{"compound": "ordered In0.5Ga0.5AlO3", "space_group": "Cm", "system": "zinc incorporated on the aluminum sublattice (site 2 of 2), 1 in 6", "method": "LDA", "remark": "doubtful", "total spin moment per cell [Bohr magnetons]": 0.000, "largest on-site spin moment [Bohr magnetons]": 0.000}
{"compound": "InAl2N3", "space_group": "P3m1", "system": "neutral nitrogen-site vacancy (site 1 of 6), 36-atom cell", "method": "PBEsol", "remark": "doubtful", "total spin moment per cell [Bohr magnetons]": 0.125, "largest on-site spin moment [Bohr magnetons]": 0.015}
{"compound": "ordered W0.5Mo0.5S2", "space_group": "P-6m2", "system": "antimony incorporated on the molybdenum sublattice, under +2% of biaxial strain in the (0001) plane, 1 in 4", "method": "PBEsol", "remark": "doubtful: the moment doesn't fit the electron count, so bands are partly filled on this k-mesh", "total spin moment per cell [Bohr magnetons]": 0.850, "largest on-site spin moment [Bohr magnetons]": 0.221}
{"compound": "In2AlSb3", "space_group": "I-4m2", "system": "cobalt incorporated on the aluminum sublattice, 1 in 5", "method": "PBE", "total spin moment per cell [Bohr magnetons]": 1.998, "largest on-site spin moment [Bohr magnetons]": 1.574}
{"compound": "MgMnO2", "space_group": "C2/m", "system": "chromium incorporated on the manganese sublattice, 1 in 8", "method": "PBEsol+U", "total spin moment per cell [Bohr magnetons]": 1.001, "largest on-site spin moment [Bohr magnetons]": 4.595}
{"compound": "Ga2AlAs3", "space_group": "P3m1", "system": "Fe substituting for Ga (site 1 of 2), 1 in 8", "method": "r²SCAN", "total spin moment per cell [Bohr magnetons]": 5, "largest on-site spin moment [Bohr magnetons]": 3.622}
{"compound": "titanium orthosilicate (TiSiO4)", "space_group": "Cmmm", "system": "neutral silicon-site vacancy, 24-atom cell", "method": "LDA", "remark": "doubtful: the moment doesn't fit the electron count, so bands are partly filled on this k-mesh", "total spin moment per cell [Bohr magnetons]": 3.637, "largest on-site spin moment [Bohr magnetons]": 0.707}
{"compound": "Zr4CrN5", "space_group": "Immm", "system": "neutral zirconium-site vacancy (site 1 of 2), 30-atom cell", "method": "HSE06", "total spin moment per cell [Bohr magnetons]": 8.71, "largest on-site spin moment [Bohr magnetons]": 2.758}
{"compound": "Mg2SnSiN4", "space_group": "I-4", "system": "neutral Si vacancy, 32-atom cell", "method": "mBJ", "total spin moment per cell [Bohr magnetons]": 4, "largest on-site spin moment [Bohr magnetons]": 0.596}
{"compound": "caesium calcium hydride (CsCaH3)", "space_group": "R-3m", "system": "sodium incorporated on the calcium sublattice, under -1% of biaxial strain in the (111) plane (on the ordered crystal's own axes), 1 in 7", "method": "r²SCAN", "total spin moment per cell [Bohr magnetons]": 1, "largest on-site spin moment [Bohr magnetons]": 0.105}
{"compound": "Ge5Si", "space_group": "P21", "system": "Mn substituting for Si, 1 in 4", "method": "PBE", "total spin moment per cell [Bohr magnetons]": 3, "largest on-site spin moment [Bohr magnetons]": 3.126}
{"compound": "CdMgBr2I2", "space_group": "Pmm2", "system": "Te substituting for Br (next to 2 Cd), 12.5% Te", "method": "PBE+D3", "total spin moment per cell [Bohr magnetons]": 1, "largest on-site spin moment [Bohr magnetons]": 0.789}
{"compound": "YScAlN3", "space_group": "P3m1", "system": "neutral yttrium-site vacancy, 24-atom cell", "method": "LDA", "remark": "doubtful", "total spin moment per cell [Bohr magnetons]": 0.225, "largest on-site spin moment [Bohr magnetons]": 0.026}
{"compound": "trimanganese tetroxide (Mn3O4)", "space_group": "I41/amd", "system": "tin incorporated on the manganese sublattice (site 1 of 2), 1 in 12", "method": "PBEsol", "remark": "doubtful: the moment doesn't fit the electron count, so bands are partly filled on this k-mesh", "total spin moment per cell [Bohr magnetons]": 16.61, "largest on-site spin moment [Bohr magnetons]": 4.043}
{"compound": "D019 Ti3Ga", "space_group": "P63/mmc", "system": "neutral gallium-site vacancy, 24-atom cell", "method": "WC", "remark": "doubtful", "total spin moment per cell [Bohr magnetons]": 0.016, "largest on-site spin moment [Bohr magnetons]": 0.001}
{"compound": "ordered Hf0.5Zr0.5SiO4", "space_group": "I-4m2", "system": "aluminum incorporated on the silicon sublattice (site 2 of 2), 1 in 6", "method": "PBE", "remark": "doubtful: the moment doesn't fit the electron count, so bands are partly filled on this k-mesh", "total spin moment per cell [Bohr magnetons]": 0.753, "largest on-site spin moment [Bohr magnetons]": 0.075}
{"compound": "aluminium nitride (AlN)", "system": "neutral nitrogen-site vacancy in a sheet, 32-atom cell", "method": "PBE", "total spin moment per cell [Bohr magnetons]": 1, "largest on-site spin moment [Bohr magnetons]": 0.041}
{"compound": "ordered InSe0.5S0.5", "system": "antimony incorporated on the selenium sublattice in a sheet, 11.1% Sb", "method": "PBEsol", "total spin moment per cell [Bohr magnetons]": 1, "largest on-site spin moment [Bohr magnetons]": 0.193}
{"compound": "ordered W0.75Mo0.25S2", "space_group": "P-6m2", "system": "neutral molybdenum-site vacancy, 48-atom cell", "method": "PBE+D3(BJ)", "remark": "doubtful: the moment doesn't fit the electron count, so bands are partly filled on this k-mesh", "total spin moment per cell [Bohr magnetons]": 1.763, "largest on-site spin moment [Bohr magnetons]": 0.239}
{"compound": "ordered Ge1.5Si1.5N4", "space_group": "Pm", "system": "neutral germanium-site vacancy (site 2 of 3), 42-atom cell", "method": "r²SCAN", "total spin moment per cell [Bohr magnetons]": 4, "largest on-site spin moment [Bohr magnetons]": 0.732}
{"compound": "TlIn3N4", "space_group": "P3m1", "system": "Hg substituting for In (site 2 of 3), 1 in 12", "method": "HSE06", "remark": "doubtful", "total spin moment per cell [Bohr magnetons]": 0.000, "largest on-site spin moment [Bohr magnetons]": 0.000}
{"compound": "ordered Cs0.25Rb0.75H", "space_group": "Pm-3m", "system": "barium incorporated on the cesium sublattice, 1 in 4", "method": "PBEsol", "remark": "doubtful", "total spin moment per cell [Bohr magnetons]": 0.329, "largest on-site spin moment [Bohr magnetons]": 0.010}
{"compound": "MgPb3O4", "space_group": "P4mm", "system": "Tl substituting for Pb (site 3 of 3), 1 in 12", "method": "PBEsol0", "remark": "doubtful", "total spin moment per cell [Bohr magnetons]": 0.250, "largest on-site spin moment [Bohr magnetons]": 0.042}
{"compound": "ordered Sc0.5In0.5N", "space_group": "R-3m", "system": "germanium incorporated on the nitrogen sublattice, under +1.2% of biaxial strain in the (0001) plane ({111} on the underlying cubic axes), 1 in 14", "method": "LDA", "remark": "doubtful", "total spin moment per cell [Bohr magnetons]": 0.008, "largest on-site spin moment [Bohr magnetons]": 0.001}